* BaZn2As2 (P4/mmm): HSE06 lowest optical phonon at the zone centre (negative if imaginary) 15.99 cm⁻¹
* InAl<sub>2</sub>P<sub>2</sub>N (P3m1): PET-OMAD-S (machine-learned potential) lowest optical phonon at the zone centre (negative if imaginary) 69.06 cm⁻¹, mean lattice thermal conductivity at 300 K 25.41 W/(m K), lattice thermal conductivity across the c axis at 300 K 29.57 W/(m K), lattice thermal conductivity along the c axis at 300 K 17.07 W/(m K), mean lattice thermal conductivity at 300 K with a single isotope of each element 25.45 W/(m K)
* NaSrAlF<sub>6</sub> (P312): PBEsol lowest optical phonon at the zone centre (negative if imaginary) 51.13 cm⁻¹, mean electronic relative permittivity 1.994, long-wavelength refractive index (mean over directions) 1.412, birefringence (extraordinary less ordinary index) 0.000
* TaV4W (F-43m): PET-OMat-S (machine-learned potential) lowest optical phonon at the zone centre (negative if imaginary) 148.2 cm⁻¹
* YHAt<sub>2</sub> (P6<sub>3</sub>/mmc): PET-MAD-S 1.6+D3(BJ) (machine-learned potential) lowest optical phonon at the zone centre (negative if imaginary) 15.53 cm⁻¹
* In4GaAsSb4 (Imm2): PBEsol lowest optical phonon at the zone centre (negative if imaginary) 32.86 cm⁻¹, mean lattice thermal conductivity at 300 K 8.286 W/(m K), mean lattice thermal conductivity at 300 K with a single isotope of each element 8.324 W/(m K)
* Sn4PbGeS2Te4 (Cm): PBEsol lowest optical phonon at the zone centre (negative if imaginary) 25.45 cm⁻¹
* SrIrCuZn (R3m), -1% uniaxial strain along [1-100]: PBEsol lowest optical phonon at the zone centre (negative if imaginary) 64.04 cm⁻¹
* ferroelectric LN: PBEsol lowest optical phonon at the zone centre (negative if imaginary) 147.9 cm⁻¹, mean electronic relative permittivity 5.447, long-wavelength refractive index (mean over directions) 2.334, birefringence (extraordinary less ordinary index) -0.040 [lab value: electronic permittivity 4.5 (single crystal, at 1060 nm, square of refractive index at 1.06 um), refractive index 2.286 (trigonal, at 633 nm), size of the birefringence 0.086 (single crystal, at 633 nm)]
* CsKTe (F-43m): r2SCAN lowest optical phonon at the zone centre (negative if imaginary) 76.56 cm⁻¹
* Sr<sub>2</sub>CaGaN<sub>3</sub> (P4/mmm): SevenNet-l3i5 (machine-learned potential) lowest optical phonon at the zone centre (negative if imaginary) 61.26 cm⁻¹
* K2NiF4-type barium orthostannate, +1.5% axial strain in the [100] direction: r2SCAN lowest optical phonon at the zone centre (negative if imaginary) 88.71 cm⁻¹, mean lattice thermal conductivity at 300 K 5.419 W/(m K), lattice thermal conductivity across the c axis at 300 K 5.934 W/(m K), lattice thermal conductivity along the c axis at 300 K 4.388 W/(m K), mean lattice thermal conductivity at 300 K with a single isotope of each element 5.444 W/(m K)
* RuRh2Pt (I-4m2), +0.5% uniaxial strain along [001]: r2SCAN lowest optical phonon at the zone centre (negative if imaginary) 156.8 cm⁻¹
* AgZnAlS3 (Cm), on the lattice of AgZnGaS3: r2SCAN lowest optical phonon at the zone centre (negative if imaginary) 49.51 cm⁻¹
* Y<sub>3</sub>AuCu<sub>2</sub> (P4/mmm): HSE06 lowest optical phonon at the zone centre (negative if imaginary) 59.53 cm⁻¹
* lithium zinc iodide (Cmmm): r²SCAN+D3(BJ) lowest optical phonon at the zone centre (negative if imaginary) 36.96 cm⁻¹, mean electronic relative permittivity 4.435, long-wavelength refractive index (mean over directions) 2.106
* ordered Ga<sub>0.8</sub>In<sub>0.2</sub>Sb (Imm2): PET-OMAD-S (machine-learned potential) lowest optical phonon at the zone centre (negative if imaginary) 37.18 cm⁻¹
* IrN2 (P21/c), -1.2% uniaxial strain along [010]: HSE06 lowest optical phonon at the zone centre (negative if imaginary) 185.2 cm⁻¹
* SrCaZr2N4 (P4mm): PBEsol lowest optical phonon at the zone centre (negative if imaginary) -91.54 cm⁻¹
* CsCdBiCl<sub>6</sub> (P312): r2SCAN lowest optical phonon at the zone centre (negative if imaginary) 31.55 cm⁻¹, mean electronic relative permittivity 2.797, long-wavelength refractive index (mean over directions) 1.672, birefringence (extraordinary less ordinary index) -0.140
* SrIr2As2 (I4/mmm): vdW-DF3-opt2 lowest optical phonon at the zone centre (negative if imaginary) 89.50 cm⁻¹
* ZnSnAsSb (R3m): PBEsol lowest optical phonon at the zone centre (negative if imaginary) 38.32 cm⁻¹, mean lattice thermal conductivity at 300 K 9.147 W/(m K), lattice thermal conductivity across the c axis at 300 K 11.07 W/(m K), lattice thermal conductivity along the c axis at 300 K 5.292 W/(m K), mean lattice thermal conductivity at 300 K with a single isotope of each element 9.364 W/(m K)
* CdHg2ZnTe4 (R3m): r2SCAN lowest optical phonon at the zone centre (negative if imaginary) 17.67 cm⁻¹
* MgCd2SeSTe (Cm, #8), (001) biaxial strain, ε = +1%: PET-OMat-S+D3(BJ) (machine-learned potential) lowest optical phonon at the zone centre (negative if imaginary) 41.35 cm⁻¹